Q: What does transition-state theory on HSE06-D3(BJ)//r2SCAN+rVV10 give for MoCl5 adsorbed on a full inhibitor layer of HCOOH (bound by HCOOH + OH* → CHO2* + H2O; 4.5 per nm²) on a-Al2O3 slab with 7.2 surface OH per nm² (1.11 nm² supercell) (remark: not checked against measurements; one patch of a glass that a learned potential made; the slab has a lower form; with estimated vibrations)?
A: The activation energy for molecular desorption from the Arrhenius equation at 400 °C is 1.43 eV, the common logarithm of k_des in s⁻¹ for the molecularly adsorbed species leaving intact at 250 °C is 4.7, the common logarithm of k_des in s⁻¹ for the molecularly adsorbed species leaving intact at 400 °C is 7.8 and the common logarithm of k_des in s⁻¹ for the molecularly adsorbed species leaving intact at 550 °C is 9.7.

Task: estimate the transition-state theory on ωB97M-V//r2SCAN+rVV10 result for AlCl3 adsorbed on amorphous Si3N4 with 4.3×10¹⁴ cm⁻² NH2 and 4.3×10¹⁴ cm⁻² NH (1.16 nm² supercell) (remark: not checked against measurements; one patch of a glass that a learned potential made; the slab has a lower form).
Answer: activation energy for molecular desorption from the Arrhenius equation at 250 °C 2.44 eV, common logarithm of k_des in s⁻¹ for the molecularly adsorbed species leaving intact at 150 °C -12.1, common logarithm of k_des in s⁻¹ for the molecularly adsorbed species leaving intact at 250 °C -6.5, common logarithm of k_des in s⁻¹ for the molecularly adsorbed species leaving intact at 350 °C -2.7 and common logarithm of k_des in s⁻¹ for the molecularly adsorbed species leaving intact at 450 °C 0.0

Q: What does transition-state theory on rev-vdW-DF2//r2SCAN+rVV10 give for HfI4 adsorbed on a full inhibitor layer of acetylacetone (enol) (bound by Hacac → C5H7O2* + ½ H2; 2.7 per nm²), less one molecule per cell, on clean copper (111) surface (1.48 nm² supercell) (remark: not checked against measurements; the inhibitors move aside, over an unknown barrier; with estimated vibrations)?
A: The activation energy for molecular desorption from the Arrhenius equation at 250 °C is 3.01 eV, the common logarithm of k_des in s⁻¹ for the molecularly adsorbed species leaving intact at 150 °C is -17.7, the common logarithm of k_des in s⁻¹ for the molecularly adsorbed species leaving intact at 250 °C is -10.8 and the common logarithm of k_des in s⁻¹ for the molecularly adsorbed species leaving intact at 350 °C is -6.2.

Task: estimate the transition-state theory on optB88-vdW//r2SCAN+rVV10 result for MoOCl4 adsorbed on a full inhibitor layer of trimethoxy(propyl)silane (bound by Si(nPr)(OMe)3 + H* → SiC5H13O2* + CH4O; 2.8 per nm²), less one molecule per cell, on a-SiO2 slab with 4.1 surface OH per nm² (1.45 nm² supercell) (remark: not checked against measurements; one patch of a glass that a learned potential made; the slab has a lower form; with estimated vibrations).
Answer: activation energy for molecular desorption from the Arrhenius equation at 400 °C 1.08 eV, common logarithm of k_des in s⁻¹ for the molecularly adsorbed species leaving intact at 250 °C 6.1, common logarithm of k_des in s⁻¹ for the molecularly adsorbed species leaving intact at 400 °C 8.5 and common logarithm of k_des in s⁻¹ for the molecularly adsorbed species leaving intact at 550 °C 9.9